DFT results

Ca<sub>2</sub>MgCu<sub>4</sub>Ga<sub>3</sub> in C222; GGA-PBEsol; electronic DOS in a window of about ±0.4 eV centered on the Fermi energy 0.464 states/eV per atom
NbIrCu<sub>4</sub> in F-43m, Ru<sub>Cu</sub> defect, substituted fraction x = 1/16; HSE; electronic DOS in a window of about ±0.4 eV centered on the Fermi energy 0.289 states/eV per atom